Simulation summary

formula  space group  method  result
K3AgCu2Br8  P-3m1  r²SCAN+U+rVV10  potassium 3p occupation number per atom 6.0; band center ε_3p − EF of occupied K states -13.01 eV; silver 4d occupation number per atom 9.7; band center ε_4d − EF of occupied Ag states -3.74 eV; copper 3d occupation number per atom 9.7; band center ε_3d − EF of occupied Cu states -2.56 eV
Ba2Ca6Mg  C2/m  DFT (r2SCAN)  barium 5p occupation number per atom 6.0; band center ε_5p − EF of occupied Ba states -14.31 eV
PbAl2(SeO3)4  P1  DFT (r2SCAN)  selenium 4p occupation number per atom 2.1; barycentre of the filled part of the Se 4p band referenced to the valence band edge Ev -4.97 eV; oxygen 2p occupation number per atom 4.9; barycentre of the filled part of the O 2p band referenced to the valence band edge Ev -2.89 eV
CoFe2Br8  C2/m  r²SCAN+U+rVV10  cobalt 3d occupation number per atom 7.3; barycentre of the filled part of the Co 3d band referenced to the valence band edge Ev -3.47 eV; iron 3d occupation number per atom 5.9; barycentre of the filled part of the Fe 3d band referenced to the valence band edge Ev -5.47 eV; bromine 4p occupation number per atom 5.5; barycentre of the filled part of the Br 4p band referenced to the valence band edge Ev -1.64 eV
La4Ga2Si5  P2/m  DFT (r2SCAN)  lanthanum 5d occupation number per atom 2.2; band center ε_5d − EF of occupied La states -2.14 eV; lanthanum 4f occupation number per atom 0.1; band center ε_4f − EF of occupied La states -1.64 eV; gallium 4s occupation number per atom 1.0; band center ε_4s − EF of occupied Ga states -7.07 eV
C18H16BrFO2  P1  r²SCAN+rVV10  bromine 4p occupation number per atom 5.0; barycentre of the filled part of the Br 4p band referenced to the valence band edge Ev -2.12 eV; fluorine 2p occupation number per atom 5.3; barycentre of the filled part of the F 2p band referenced to the valence band edge Ev -4.75 eV
Mn3Co4Sb  I4/mmm  DFT (r2SCAN)  manganese 3d occupation number per atom 5.7; band center ε_3d − EF of occupied Mn states -2.13 eV; cobalt 3d occupation number per atom 8.0; band center ε_3d − EF of occupied Co states -1.76 eV; antimony 5s occupation number per atom 1.5; band center ε_5s − EF of occupied Sb states -10.95 eV
C12H12F5NO4Ti  P-1  r²SCAN+rVV10  carbon 2p occupation number per atom 2.5; barycentre of the filled part of the C 2p band referenced to the valence band edge Ev -5.71 eV; oxygen 2p occupation number per atom 4.7; barycentre of the filled part of the O 2p band referenced to the valence band edge Ev -3.50 eV; fluorine 2p occupation number per atom 5.2; barycentre of the filled part of the F 2p band referenced to the valence band edge Ev -6.52 eV
ordered Ti2Sn0.5Si0.5C  P-6m2  DFT (r2SCAN)  titanium 3d occupation number per atom 2.9; band center ε_3d − EF of occupied Ti states -2.64 eV; tin 5s occupation number per atom 1.4; band center ε_5s − EF of occupied Sn states -7.90 eV; tin 5p occupation number per atom 2.9; silicon 3p occupation number per atom 2.9
LaSc2Pd9  P4/mmm  DFT (r2SCAN)  palladium 4d occupation number per atom 9.3; band center ε_4d − EF of occupied Pd states -2.66 eV
TiPt9In2  P4/mmm  DFT (r2SCAN)  indium 5p occupation number per atom 2.1; band center ε_5p − EF of occupied In states -4.76 eV
Dy2Cu12Ga5  R-3m  DFT (r2SCAN)  dysprosium 5d occupation number per atom 2.3; band center ε_5d − EF of occupied Dy states -2.45 eV; copper 3d occupation number per atom 9.7; band center ε_3d − EF of occupied Cu states -3.21 eV; gallium 4s occupation number per atom 1.1; band center ε_4s − EF of occupied Ga states -7.23 eV